{"compound": "melt-quenched amorphous Ta₂₃.₅Al₇O₆₉.₄", "method": "r2SCAN+rVV10", "remark": "a learned potential made the glass", "mean Born charge (Al) [e]": 3.30, "mean Born charge (O) [e]": -2.28, "mean Born charge (Ta) [e]": 5.73}
{"compound": "melt-quenched amorphous Zr₂₆.₄Al₈.₃O₆₅.₃", "method": "r2SCAN+rVV10", "remark": "a learned potential made the glass", "mean Born charge (Al) [e]": 3.01, "mean Born charge (O) [e]": -2.43, "mean Born charge (Zr) [e]": 5.06}
{"compound": "amorphous Ge47In19Se34", "method": "r2SCAN+rVV10", "remark": "a learned potential made the glass", "mean Born charge (Ge) [e]": 0.64, "mean Born charge (In) [e]": 2.89, "mean Born charge (Se) [e]": -2.50}
{"compound": "amorphous Hf63Ti19Al18 oxide", "method": "r2SCAN+rVV10", "remark": "a learned potential made the glass", "mean Born charge (Al) [e]": 3.14, "mean Born charge (Hf) [e]": 5.06, "mean Born charge (O) [e]": -2.44, "mean Born charge (Ti) [e]": 4.61}
{"compound": "melt-quenched amorphous Ti₂₃.₁Pb₁₅.₄O₆₁.₅", "method": "r2SCAN+rVV10", "remark": "a learned potential made the glass", "mean Born charge (O) [e]": -2.59, "mean Born charge (Pb) [e]": 3.27, "mean Born charge (Ti) [e]": 4.74}
{"compound": "amorphous B55Si24Y21 oxide", "method": "r2SCAN+rVV10", "remark": "a learned potential made the glass", "mean Born charge (B) [e]": 2.27, "mean Born charge (O) [e]": -1.74, "mean Born charge (Si) [e]": 3.31, "mean Born charge (Y) [e]": 3.63}
{"compound": "amorphous Zn77Sn23 oxide", "method": "r2SCAN+rVV10", "remark": "a learned potential made the glass", "mean Born charge (O) [e]": -2.06, "mean Born charge (Sn) [e]": 3.89, "mean Born charge (Zn) [e]": 2.12}
{"compound": "melt-quenched amorphous Hf₃₀.₃Te₃O₆₆.₇", "method": "r2SCAN+rVV10", "remark": "a learned potential made the glass", "mean Born charge (Hf) [e]": 4.97, "mean Born charge (O) [e]": -2.45, "mean Born charge (Te) [e]": 4.20}
{"compound": "amorphous La43Al37Hf20 oxide", "method": "r2SCAN+rVV10", "remark": "a learned potential made the glass", "mean Born charge (Al) [e]": 2.72, "mean Born charge (Hf) [e]": 4.63, "mean Born charge (La) [e]": 4.05, "mean Born charge (O) [e]": -2.30}
{"compound": "amorphous Ta93Si7 oxide", "method": "r2SCAN+rVV10", "remark": "a learned potential made the glass", "mean Born charge (O) [e]": -2.42, "mean Born charge (Si) [e]": 4.20, "mean Born charge (Ta) [e]": 6.10}
{"compound": "melt-quenched amorphous Zn₂₃Ge₁₂.₃Sn₅.₇O₅₉", "method": "r2SCAN+rVV10", "remark": "a learned potential made the glass", "mean Born charge (Ge) [e]": 3.43, "mean Born charge (O) [e]": -1.94, "mean Born charge (Sn) [e]": 3.89, "mean Born charge (Zn) [e]": 2.18}
{"compound": "melt-quenched amorphous La₂₇.₅Mg₉.₄Hf₄.₁O₅₈.₉", "method": "r2SCAN+rVV10", "remark": "a learned potential made the glass", "mean Born charge (Hf) [e]": 4.76, "mean Born charge (La) [e]": 4.05, "mean Born charge (Mg) [e]": 1.99, "mean Born charge (O) [e]": -2.55}
{"compound": "melt-quenched amorphous Nb₂₆.₉Ta₁.₇O₇₁.₄", "method": "r2SCAN+rVV10", "remark": "a learned potential made the glass; the cells have voids", "mean Born charge (Nb) [e]": 6.23, "mean Born charge (O) [e]": -2.50, "mean Born charge (Ta) [e]": 6.51}
{"compound": "melt-quenched amorphous Si₂₁.₉Na₁₂.₁Al₆.₅O₅₉.₅", "method": "r2SCAN+rVV10", "remark": "a learned potential made the glass", "mean Born charge (Al) [e]": 2.59, "mean Born charge (Na) [e]": 1.09, "mean Born charge (O) [e]": -1.62, "mean Born charge (Si) [e]": 3.03}
{"compound": "melt-quenched amorphous Si₃₂Ca₉.₆O₂₈N₃₀.₄", "method": "r2SCAN+rVV10", "remark": "a learned potential made the glass", "mean Born charge (Ca) [e]": 2.44, "mean Born charge (N) [e]": -2.25, "mean Born charge (O) [e]": -1.92, "mean Born charge (Si) [e]": 3.10}
{"compound": "melt-quenched amorphous Si₃₂.₄Y₃.₄Al₂.₃O₃₉N₂₂.₉", "method": "r2SCAN+rVV10", "remark": "a learned potential made the glass", "mean Born charge (Al) [e]": 2.69, "mean Born charge (N) [e]": -2.21, "mean Born charge (O) [e]": -1.88, "mean Born charge (Si) [e]": 3.24, "mean Born charge (Y) [e]": 3.54}